RPBE on r²SCAN geometries gives potassium on the silicon site (K_Si) in nickel monosilicide (NiSi) (space group Pnma, no. 62) (Δμi ≤ 0 and vacancy E_f ≥ 0 as the only bounds on the rich limits, no limits from other compounds) (remark: not checked against measurements) a defect formation energy of dissolved K, Ni-rich chemical potentials, bulk K reference of 3.71 eV and a defect formation energy of dissolved K, Si-rich chemical potentials, bulk K reference of 4.64 eV.
DD-r²SCAN predicts that the carbon-oxygen pair (C_i–O_i) in 4H-silicon carbide (spin state with total moment 0 μB for defect charge 0 and 1 μB for defect charge -1, metastable form of the defect at charge 0) has an E(0/1−) - E_VBM of 1.93 eV and an E_CBM - E(0/1−) of 1.57 eV.
binary-encounter-Bethe (BEB) theory on G0W0 levels//ωB97X-D3(BJ) predicts that gaseous Fe(CO)4(PF3) (name: tetracarbonyl(trifluorophosphine)iron) (remark: not checked against measurements) has a 70 eV total electron ionisation (EI) cross-section of 20.1 Å², a 100 eV total electron ionisation (EI) cross-section of 21.1 Å², a 200 eV total electron ionisation (EI) cross-section of 18.9 Å², a 500 eV total electron ionisation (EI) cross-section of 12.3 Å² and a 1000 eV total electron ionisation (EI) cross-section of 7.79 Å².
PBEsol on HSE06 geometries gives the aluminum-manganese pair (Al_Ga–Mn_Ga) in wurtzite gallium nitride (space group P63mc, no. 186) (charge -1, spin 5/2, about C1 symmetry, nucleus: Ga with 4 N at 1.91 to 1.96 Å, 3.18 Å from the atom with the most spin) a nuclear quadrupole coupling constant (NQCC) of gallium-69 of -9.83 MHz and a spin density integrated over the atom's Voronoi cell of 0.010 electrons.
ωB97X-D3(BJ) gives the gas-phase oxidative addition RuCl4 + HCl → RuHCl5 (remark: a ground state's spin is unsure; spin-contaminated; a species has a lower, rearranged form) a ΔS_rxn at 298 K and 1 bar of -122.7 J/(mol K) and a ZPE contribution to the enthalpy of reaction of 6.0 kJ mol⁻¹.
hybrid DFT (HSE06) predicts that the silicon-vacancy pair (Si_As–V_As) in ZB gallium arsenide (charge +1, spin 1/2, about Cs symmetry, nucleus: Ga with 1 Si at 2.35 Å and 2 As at 2.42 Å, 4.32 Å from the atom with the most spin) (remark: this charge is never the stable one; the isotropic part lacks core polarization) has a smallest-magnitude principal value of the ⁶⁹Ga hyperfine tensor of 4.36 MHz, a ⁶⁹Ga principal hyperfine coupling constant (second largest in magnitude) of 4.73 MHz and a gallium-69 hyperfine parameter along the principal axis of strongest coupling of 35.9 MHz.
HSE06 on r²SCAN+rVV10 geometries predicts that layered hexagonal (held flat) AlN with Zn on 16.7% of the cation sites and Ti on 16.7% of the cation sites (clamped to the wurtzite phase's (0001) plane at -3% biaxial strain, one quasi-random Al32Zn8Ti8N48 cell) (remark: not checked against measurements) has an energy above the wurtzite film of 564.3 meV per formula unit.
harmonic transition-state theory on r²SCAN+rVV10//rev-vdW-DF2 predicts that the reaction Si3H8* + Cl* → SiH3SiH2SiH2* + HCl* on Si-terminated CoSi2(111) precovered with 9.0 Cl per nm² (cell cross-section 1.12 nm^2) (remark: the same calculation in rev-vdW-DF2 missed its lab check on clean surfaces' barriers; the surface itself rearranges; the layer rearranges into a higher form than its reference, and a lower one may exist; the barrier may be too high, as the path starts above the reactants' lowest state; may include a further rebuilding of the surface; a lower path may have been missed; only an estimate, as no saddle converged) has a log10 k_fwd (s⁻¹ per site, unit coverages) at 200 °C of -17.5, a log10 k_fwd (s⁻¹ per site, unit coverages) at 300 °C of -12.5, a log10 k_fwd (s⁻¹ per site, unit coverages) at 400 °C of -9.0 and a log10 of the backward rate constant in site⁻¹ s⁻¹ at 300 °C and unit coverages of -8.8.